Simulation summary

When the point defect La_Zr in C15 ZrCo₂ in Fd3̄m, #227 (1 in every 8 substituted) is calculated with r²SCAN+rVV10, the density of electronic states g(E) within roughly 0.4 eV on either side of the Fermi level is 1.194 states/eV per atom.
We ran HISS on the BaPd₂SnSb(100) surface in P4/nmm, #129 (slab thickness = 7.0 Å) and found that its density of electronic states g(E) within roughly 0.2 eV on either side of the Fermi level is 0.505 states/eV per atom.
We ran DFT (r2SCAN) on the Zr₃TiN₄(100) surface in I4/mmm, #139 (slab thickness = 6.7 Å) and found that its calculated E_gap is 0.00 eV.
When the point defect Te_Si⁰ in Y₄SiPTe₂ in P2/m, #10 (32-atom supercell, elemental reference states) is calculated with DFT (r2SCAN), the formation energy E_f is -1.08 eV.
We ran LDA+U on the Li₃SbNi₂O₆(010) surface in C2/m, #12 (slab thickness = 4.5 Å) and found that its maximum local spin moment is 1.709 μB.
When the point defect Zn_Li in KLi₂AcBi₂ in P3̄m1, #164 (1 in every 8 substituted) is calculated with r²SCAN+D3(BJ)+SOC, the substitution energy E_sub is 1.29 eV.
When Cs2K2CdP2 in R-3m is calculated with DFT (PBEsol), the electron effective mass is 0.30 m_e.
When the ZrIn₂Al(100) surface in I4/mmm, #139 (slab thickness = 10.3 Å) is calculated with HISS, the electron work function is 4.28 eV.
When Ag₂ZnSiSe₂Te₂ in Fmm2, #42 is calculated with DFT (PBEsol), the ΔE_f is -0.19 eV/atom.
When the point defect Mo_Ta in ScTaCr₄ in F4̄3m, #216 (doped with 12.5% molybdenum) is calculated with DFT (PBEsol), the density of electronic states g(E) within roughly 0.4 eV on either side of the Fermi level is 0.649 states/eV per atom.
When the Ca₄S₃(101̄1) surface in R3̄m, #166 (slab thickness = 3.4 Å) is calculated with DFT (PBEsol), the density of electronic states g(E) within roughly 0.2 eV on either side of the Fermi level is 0.511 states/eV per atom.
When Sr₂AlO₄ in I4/mmm, #139 is calculated with MACE-MPA-0 (machine-learned potential), the B_0 is 101 GPa.
When the point defect Hᵢ⁰ in LiF₂H in P6₃/mmc, #194 (32-atom supercell, elemental reference states) is calculated with BLYP (remark: doubtful: it includes the strain energy of another functional's geometry), the formation energy E_f is 3.37 eV.
When Pt₅Au in P4/mmm, #123 is calculated with DFT (r2SCAN), the ΔE_f is 0.03 eV/atom.
We ran HISS on the Y₂Cu₂GeSn(112̄0) surface in P3m1, #156 (slab thickness = 6.5 Å) and found that its density of electronic states g(E) within roughly 0.2 eV on either side of the Fermi level is 0.318 states/eV per atom.
We ran HISS on the NaAlSe₂(100) surface in I4/mcm, #140 (slab thickness = 15.1 Å) and found that its calculated E_gap is 3.75 eV.